First-principles data

DFT (r2SCAN) gives trigonal CCl4Zr3 in No. 156 a mean plasma frequency within the layers in r2SCAN of 2.73 eV.

DFT (r2SCAN) gives rhombohedral zirconium(I) bromide in No. 166 a mean plasma frequency within the layers in r2SCAN of 0.65 eV.